cubic Fr2KAgF6 (Fm-3m, No. 225), Li_i× defect, supercell of 30 atoms
functional: HSE06 hybrid DFT
remark: doubtful: the average over energy may be far from the value at the Fermi level itself, and can even change the other way
mean density of states in a window of roughly ±0.4 eV centred on EF: 0.265 states/eV per atom

hexagonal Y10Ga3As3 (P-62m, No. 189), Vac_Y× defect (3-fold site), supercell of 32 atoms
functional: r2SCAN meta-GGA
average outward movement of the atoms coordinating the defect site: 0.170 Å
displacement d_max of the most displaced host atom: 0.194 Å

LaYAu4, (101) film, about 10 Å thick, with Ag for the outermost Au
functional: DFT (PBEsol)
mean nearest-neighbor separation: 2.945 Å
thickness t measured between outermost atomic centres: 8.901 Å
shortest interatomic distance between a substituted site and the remainder of the film: 2.880 Å

rhombohedral Ga3B2NP4 (R3m, No. 160), (11-20)-oriented surface, slab thickness = 3.4 Å
functional: WC
remark: doubtful: it includes the strain energy of another functional's geometry
surface energy γ: 0.68 J/m²

Sc6IrSb2 (P-62m), (10-10) surface, 19.8 Å film
functional: HSE12
computed band gap Eg: 0.00 eV

hexagonal HfTi6SiC4 (P-6m2, No. 187), Zr_Ti defect (site 2 of 3), 1/24 substitution
functional: r2SCAN+SOC
mean density of states in a window of roughly ±0.4 eV centred on EF: 0.430 states/eV per atom

ScZrIn, (100) film, about 8 Å thick, with Tl for the outermost In
functional: DFT (PBEsol)
mean nearest-neighbor separation: 3.025 Å
thickness t measured between outermost atomic centres: 6.665 Å
shortest interatomic distance between a substituted site and the remainder of the film: 3.070 Å

SrTiN2, (100) film, about 10 Å thick, with Zr for the outermost Ti
functional: HSE06 hybrid DFT
computed band gap Eg: 2.11 eV

orthorhombic AlGeTe3 (Cmc21, No. 36), 2D form, 2 layers thick
functional: HSE06 hybrid DFT
computed band gap Eg: 0.00 eV

triclinic Mo2RuTe4 (P-1, No. 2), (001)-oriented surface, slab thickness = 14.1 Å
functional: SCAN+rVV10
E_vac − E_VBM: 4.93 eV

Cs4Sn2BrCl3I4 (C2/m)
functional: r2SCAN meta-GGA
formation enthalpy: -1.61 eV atom⁻¹

orthorhombic LaCoO3 (Pnma, No. 62), (100)-oriented surface, slab thickness = 10.6 Å
functional: DFT (PBEsol)
remark: doubtful
surface energy γ: 1.20 J/m²

orthorhombic TiNb5Co6 (Immm, No. 71)
functional: PET-OMat-S (machine-learned potential)
formation enthalpy: -0.16 eV atom⁻¹

Ca2CuO2Cl2 (I4/mmm), (100) surface, 7.6 Å film
functional: r2SCAN meta-GGA
mean nearest-neighbor separation: 2.277 Å
film thickness measured between the outermost atomic centers: 6.905 Å
shortest interatomic contact: 1.900 Å

tetragonal ZrV2B2 (I4/mmm, No. 139)
functional: PET-OMat-S (machine-learned potential)
lowest Γ-point phonon frequency excluding acoustic modes (imaginary reported as negative): 206.5 1/cm

monoclinic Hf2TiSe4Te2 (C2/m, No. 12)
functional: HSE06+D3(BJ)
computed band gap Eg: 0.00 eV